First-principles data

We ran BEEF-vdW on rescaled rev-vdW-DF2 geometries on outward diffusion of O at the TiN(100) surface (1.4 O atoms/nm², from its most stable site up to 2.15 Å deep to that on the surface) (remark: not checked against measurements; a host atom moved far off its site) and found that its overall activation energy (no ZPE) is 0.02 eV. We ran PBEsol on a single Mn adatom on the Ir(110) surface and found that its ΔE_ex (exchange with a surface atom) is 0.388 eV.